Simulation summary

DFT (r2SCAN) predicts that In<sub>3</sub>MgTi<sub>2</sub> in No. 123 has a unscreened plasma energy of free electrons of 3.28 eV, a least unscreened plasma energy over polarisations of 2.43 eV, a lowest plasmon of 13.25 eV, a sunlight absorbed by an opaque piece of 42 %, a daylight through a 10 nm film of 17 % and a width of hyperbolic range of 0.00 eV.
DFT (r2SCAN) gives Ni<sub>3</sub>ZnZr<sub>2</sub> in No. 194 a mean Bader charge (Zr) of 1.37 e, a mean Bader charge (Ni) of -0.79 e and a mean Bader charge (Zn) of -0.39 e.
DFT (r2SCAN) gives Ag<sub>2</sub>K<sub>2</sub>S<sub>4</sub>Si in No. 70 a field gradient Vzz (Si) of -0.42 ×10²¹ V/m², a field gradient's asymmetry (Si) of 0.30, a field gradient Vzz (S) of 9.66 ×10²¹ V/m², a field gradient's asymmetry (S) of 0.96, a quadrupole coupling size (S) of 16.2 MHz and a highest NQR line (S) of 9.27 MHz.
r2SCAN+rVV10 predicts that C<sub>10</sub>H<sub>15</sub>LiO<sub>2</sub>S in No. 2 has an electron mass (at 2° from a) of 2.6 m_e and an electron mass (at 16° from c) of 27 m_e.
DFT (r2SCAN) gives ordered In<sub>1.75</sub>Ga<sub>0.25</sub>Sn in No. 12 a states at the Fermi level per eV per atom of its element (In 5s) of 0.11, a states at the Fermi level per eV per atom of its element (In 5p) of 0.30, a states at the Fermi level per eV per atom of its element (Ga 4s) of 0.068, a states at the Fermi level per eV per atom of its element (Ga 4p) of 0.37, a states at the Fermi level per eV per atom of its element (Sn 5s) of 0.069 and a states at the Fermi level per eV per atom of its element (Sn 5p) of 0.52.
DFT (r2SCAN) gives CrPd<sub>5</sub>Se in No. 123 a largest spin moment within a sphere of 3.55 μB.
DFT (r2SCAN) gives C<sub>3</sub>Nb<sub>2</sub>P<sub>3</sub>Ta<sub>4</sub> in No. 15 an energy of formation of -0.86 eV per atom.
r2SCAN+rVV10 predicts that Br<sub>2</sub>Cs<sub>6</sub>I<sub>2</sub>S in No. 12 has an electron mass (at 7° from [101]) of 0.55 m_e and an electron mass (across that direction) of 0.51 m_e.
DFT (r2SCAN) predicts that BaO<sub>3</sub>Zr in No. 148 has a mean Bader charge (Ba) of 1.58 e, a mean Bader charge (Zr) of 2.61 e and a mean Bader charge (O) of -1.40 e.
r2SCAN+U shifted to the HSE06 gap gives UNpCl6 in R-3 a refractive index at long wavelengths of 1.81, an electronic permittivity of 3.27, a refractive index at 589 nm of 1.87, a birefringence at long wavelengths of 0.043, a birefringence at 589 nm of 0.063 and an onset of direct absorption at 1 per μm of 2.75 eV.
DFT (r2SCAN) predicts that N<sub>8</sub>Na<sub>4</sub>Pa<sub>3</sub>Ta in No. 166 has a mean electron mass of 4.40 electron masses.
r2SCAN+rVV10 gives Fr6I5Br in C2/m a nearest neighbours (Fr–Br) of 3.74 Å and a nearest neighbours (Fr–I) of 3.87 Å.
DFT (r2SCAN) gives Na2BaHfF8 in P2/m a theoretical band gap of 5.84 eV.
r2SCAN+rVV10 predicts that GeNiS<sub>3</sub> in No. 38 has a mean Bader charge (Ni) of 0.61 e, a mean Bader charge (Ge) of 1.35 e and a mean Bader charge (S) of -0.65 e.
DFT (r2SCAN) predicts that Ge<sub>2</sub>InY<sub>2</sub> in No. 127 has a field gradient Vzz (Ge) of -11.2 ×10²¹ V/m², a field gradient's asymmetry (Ge) of 0.16, a quadrupole coupling size (Ge) of 53.3 MHz and a highest NQR line (Ge) of 8.86 MHz.
DFT (r2SCAN) predicts that Al<sub>5</sub>Cr in No. 167 has an interband ε2 (3 eV) of 31 and an interband ε2 (5 eV) of 8.3.